First-principles data

## ScLuAl2S6 in P21/c
PBEsol results
electron effective mass: 1.38 m_0

## ordered Ge$_{0.8}$Si$_{0.2}$ in C2/m
PBE results
remark: doubtful: the gap is so narrow that the bands may be inverted
electron effective mass: 0.02 m_0

## O3-NaCoO$_{2}$
PBEsol results
remark: doubtful
electron effective mass: 1.08 m_0

## Al$_{3}$P$_{2}$As in C222
PBEsol results
electron effective mass: 0.30 m_0

## Ba2TiSnO6 in P4/mmm, +1.2% uniaxial strain along [001]
LDA+U results
electron effective mass: 0.32 m_0

## HfSiO$_{4}$ in C2
PBE results
electron effective mass: 0.65 m_0

## ordered Ga$_{0.625}$Al$_{0.375}$Se in P3m1, -2% biaxial strain in the (0001) plane
PBE+D3(BJ) results
electron effective mass: 0.52 m_0

## SiO$_{2}$ in Fddd
PBE results
electron effective mass: 0.55 m_0
experiment: SiO2 (amorphous): electron mass 0.5 m_e (film, tunnelling effective mass, thermally grown thin oxide, Fowler-Nordheim tunnelling)